Crystal, Case, Functional, Remark, Result
"Sb-for-As substitution at the Pd/GaAs interface, Pd(001) on GaAs(001)", 1.56×10¹⁴ atoms/cm², DFT (r2SCAN), an idealized interface; this method failed its lab check on Si and Ge, segregation energy E_seg from the GaAs interior -0.25 eV; ΔSBH for electrons (doped − undoped) 0.03 eV
C49-TiSi₂(131)/Si(111) interface with Pd substituted for Ti, 1.3×10¹⁴ atoms/cm², hybrid DFT (HSE06), another sort of site lies lower; a nearly equal site gives another shift; an idealized interface; the same calculation in r2SCAN failed its lab check, E_seg (bulk C49-TiSi₂ → interface) -1.81 eV; ΔSBH for electrons (doped − undoped) -0.18 eV
C in place of Si at the interface of TiSi(101) on Si(001), 1.69×10¹⁴ per cm², DFT (r2SCAN), another sort of site lies lower; a lone dopant may differ; an idealized interface; this method failed its lab check, dopant segregation energy (interface minus Si bulk) -0.17 eV; segregation energy E_seg from the TiSi interior -0.62 eV; partition energy ΔE_part (TiSi − Si) 0.45 eV; ΔSBH for electrons (doped − undoped) 0.03 eV
substitutional Be on the Ga/In site at the TiN(001)/In₀.₅Ga₀.₅As(001) interface, 0.72×10¹⁴ atoms/cm², DFT (r2SCAN), the reference site may not be converged; an idealized interface; this method failed its lab check on Si and Ge, segregation energy E_seg from the In₀.₅Ga₀.₅As interior -0.44 eV
Pd substituting for Ni at the NiSi(010)/Si(001) interface, 1.69×10¹⁴ atoms/cm², hybrid DFT (HSE06), an idealized interface; the same calculation in r2SCAN failed its lab check, segregation energy E_seg from the NiSi interior -0.39 eV; ΔSBH for electrons (doped − undoped) 0.00 eV
B in place of Ge or Si at the interface of Ge on Si(001), 1.69×10¹⁴ per cm², hybrid DFT (HSE06), -, dopant segregation energy (interface minus Si bulk) -0.39 eV; dopant segregation energy (interface minus Ge bulk) 0.13 eV; partitioning energy (bulk Ge minus bulk Si) -0.52 eV
Si(001)/NiSi₂(001) heterointerface with As atoms occupying Si sites, 0.84×10¹⁴ atoms/cm², DFT (r2SCAN), an idealized interface; this method failed its lab check, dopant segregation energy (interface minus Si bulk) -0.28 eV; segregation energy E_seg from the NiSi₂ interior -0.71 eV
Al in place of Si at the interface of WSi2(110) on Si(001), 1.12×10¹⁴ per cm², DFT (r2SCAN), an idealized interface; this method failed its lab check, dopant segregation energy (interface minus Si bulk) -1.41 eV; segregation energy E_seg from the WSi₂ interior -0.38 eV; partition energy ΔE_part (WSi₂ − Si) -1.02 eV; ΔSBH for electrons (doped − undoped) -0.04 eV
interstitial Cl at the AlN/GaN(0001) interface, 2.85×10¹⁴ atoms/cm², hybrid DFT (HSE06), -, segregation energy E_seg from the GaN interior -0.21 eV; segregation energy E_seg from the AlN interior -0.39 eV; E(dopant in AlN) − E(dopant in GaN) 0.18 eV
Pt substituting for Ti at the TiSi(111)/Si(001) interface, 0.56×10¹⁴ atoms/cm², DFT (r2SCAN), another sort of site lies lower; a nearly equal site gives another shift; an idealized interface; this method failed its lab check, segregation energy E_seg from the TiSi interior -1.02 eV; ΔSBH for electrons (doped − undoped) -0.03 eV
Cl as an interstitial at the interface of SiO2 on Si0.75Ge0.25(001), 0.83×10¹⁴ per cm², DFT (r2SCAN), another sort of site lies lower; a nearly equal site gives another shift; an idealized interface; this method failed its lab check, segregation energy E_seg from the Si₀.₇₅Ge₀.₂₅ interior -1.95 eV
CoSi₂/Si(001) contact with the sevenfold interface structure and Bi dopant atoms on interfacial Si sites, 1.69×10¹⁴ atoms/cm², hybrid DFT (HSE06), the contact is strongly strained; the reference site may not be converged; an idealized interface; the same calculation in r2SCAN failed its lab check, dopant segregation energy (interface minus Si bulk) -0.66 eV; segregation energy E_seg from the CoSi₂ interior -1.71 eV; partition energy ΔE_part (CoSi₂ − Si) 1.05 eV
Se in place of As at the interface of Pd(001) on GaAs(001), 1.56×10¹⁴ per cm², hybrid DFT (HSE06), the reference site may not be converged; a lone dopant may differ; an idealized interface; the same calculation in r2SCAN failed its lab check on Si and Ge, segregation energy E_seg from the GaAs interior -1.13 eV
Nb in place of Ni at the interface of NiSi(010) on Si(001), 0.84×10¹⁴ per cm², DFT (r2SCAN), an idealized interface; this method failed its lab check, segregation energy E_seg from the NiSi interior -0.88 eV; ΔSBH for electrons (doped − undoped) -0.01 eV
Al- or Ga-site Mn at the Al₀.₅Ga₀.₅As-on-GaAs(001) interface, 1.56×10¹⁴ atoms/cm², DFT (r2SCAN), -, segregation energy E_seg from the GaAs interior 0.02 eV; segregation energy E_seg from the Al₀.₅Ga₀.₅As interior -0.04 eV; E(dopant in Al₀.₅Ga₀.₅As) − E(dopant in GaAs) 0.06 eV
Sc substituting for Ni at the NiSi(010)/Si(001) interface, 1.69×10¹⁴ atoms/cm², hybrid DFT (HSE06), another sort of site lies lower; a lone dopant may differ; an idealized interface; the same calculation in r2SCAN failed its lab check, segregation energy E_seg from the NiSi interior -1.76 eV; ΔSBH for electrons (doped − undoped) -0.19 eV
"As in place of Si at the interface of SiO2 on Si(001), abrupt model", 0.84×10¹⁴ per cm², DFT (r2SCAN), an idealized interface; this method failed its lab check, dopant segregation energy (interface minus Si bulk) -0.19 eV
Cu as an interstitial at the interface of TiSi(111) on Si(001), 1.12×10¹⁴ per cm², DFT (r2SCAN), another sort of site lies lower; a nearly equal site gives another shift; an idealized interface; this method failed its lab check, dopant segregation energy (interface minus Si bulk) -1.60 eV; segregation energy E_seg from the TiSi interior -2.10 eV; partition energy ΔE_part (TiSi − Si) 0.49 eV; ΔSBH for electrons (doped − undoped) -0.11 eV
"C-for-As substitution at the Au/GaAs interface, Au(001) on GaAs(001)", 0.78×10¹⁴ atoms/cm², DFT (r2SCAN), an idealized interface; this method failed its lab check on Si and Ge, segregation energy E_seg from the GaAs interior -0.41 eV; ΔSBH for electrons (doped − undoped) 0.05 eV
Al in place of Si at the interface of Sc3Si5(11-20) on Si(001), 1.12×10¹⁴ per cm², DFT (r2SCAN), a nearly equal site gives another shift; the reference site may not be converged; an idealized interface; this method failed its lab check, dopant segregation energy (interface minus Si bulk) -1.08 eV; segregation energy E_seg from the Sc₃Si₅ interior 0.16 eV; partition energy ΔE_part (Sc₃Si₅ − Si) -1.24 eV
Al- or In-site Si at the In₀.₅Al₀.₅As-on-InP(001) interface, 1.43×10¹⁴ atoms/cm², hybrid DFT (HSE06), -, segregation energy E_seg from the InP interior -0.06 eV; segregation energy E_seg from the In₀.₅Al₀.₅As interior -0.22 eV; E(dopant in In₀.₅Al₀.₅As) − E(dopant in InP) 0.16 eV
GeO₂ on Ge(111) with Al incorporated on Ge sites at the interface, 1.79×10¹⁴ atoms/cm², hybrid DFT (HSE06), a nearly equal site gives another shift; an idealized interface; this method failed its lab check, dopant segregation energy (interface minus Ge bulk) -2.85 eV
Si(111)/NiSi(100) heterointerface with Te atoms occupying Si sites, 1.3×10¹⁴ atoms/cm², DFT (r2SCAN), the contact is strongly strained; the reference site may not be converged; an idealized interface; this method failed its lab check, dopant segregation energy (interface minus Si bulk) -1.48 eV; segregation energy E_seg from the NiSi interior -1.29 eV; partition energy ΔE_part (NiSi − Si) -0.19 eV
GaP on Si(001) with B incorporated on Si sites at the interface, 1.69×10¹⁴ atoms/cm², DFT (r2SCAN), -, dopant segregation energy (interface minus Si bulk) -0.24 eV
As in place of Ge or Si at the interface of Si0.5Ge0.5 on Si(111), 1.95×10¹⁴ per cm², DFT (r2SCAN), the alloy is an ordered stand-in, dopant segregation energy (interface minus Si bulk) 0.01 eV; segregation energy E_seg from the Si₀.₅Ge₀.₅ interior -0.09 eV; partition energy ΔE_part (Si₀.₅Ge₀.₅ − Si) 0.10 eV
interstitial Cu at the Al₀.₂₅Ga₀.₇₅N/GaN(0001) interface, 2.85×10¹⁴ atoms/cm², hybrid DFT (HSE06), -, segregation energy E_seg from the GaN interior -0.06 eV; segregation energy E_seg from the Al₀.₂₅Ga₀.₇₅N interior -0.05 eV; E(dopant in Al₀.₂₅Ga₀.₇₅N) − E(dopant in GaN) -0.01 eV
interstitial H at the CoSi₂(110)/Si(110) interface, 1.59×10¹⁴ atoms/cm², DFT (r2SCAN), the contact is strongly strained; an idealized interface; this method failed its lab check, dopant segregation energy (interface minus Si bulk) -1.69 eV; segregation energy E_seg from the CoSi₂ interior -0.87 eV; partition energy ΔE_part (CoSi₂ − Si) -0.82 eV
Si(111)/TiN(111) heterointerface with B atoms occupying Si sites, 0.65×10¹⁴ atoms/cm², DFT (r2SCAN), the reference site may not be converged; an idealized interface; this method failed its lab check, dopant segregation energy (interface minus Si bulk) -1.58 eV
interstitial hydrogen segregated at the Ti₅Si₃(10-11)/Si(001) interface, 1.69×10¹⁴ atoms/cm², DFT (r2SCAN), the contact is strongly strained; an idealized interface; this method failed its lab check, dopant segregation energy (interface minus Si bulk) -2.37 eV; segregation energy E_seg from the Ti₅Si₃ interior -0.04 eV; partition energy ΔE_part (Ti₅Si₃ − Si) -2.33 eV
interstitial chlorine segregated at the HfSi₂(010)/Si(001) interface, 1.69×10¹⁴ atoms/cm², DFT (r2SCAN), another sort of site lies lower; the contact is strongly strained; a lone dopant may differ; an idealized interface; this method failed its lab check, dopant segregation energy (interface minus Si bulk) -2.69 eV; segregation energy E_seg from the HfSi₂ interior -1.60 eV; partition energy ΔE_part (HfSi₂ − Si) -1.09 eV
Ge- or Si-site Sb at the SiO₂-on-Si₀.₅Ge₀.₅(001) interface, 1.62×10¹⁴ atoms/cm², DFT (r2SCAN), a nearly equal site gives another shift; an idealized interface; this method failed its lab check, segregation energy E_seg from the Si₀.₅Ge₀.₅ interior 0.12 eV
substitutional Te on the Ge/Si site at the CoSi₂(001)/Si₀.₅Ge₀.₅(001) interface, 0.81×10¹⁴ atoms/cm², DFT (r2SCAN), the contact is strongly strained; an idealized interface; this method failed its lab check, segregation energy E_seg from the Si₀.₅Ge₀.₅ interior -1.31 eV; segregation energy E_seg from the CoSi₂ interior -0.67 eV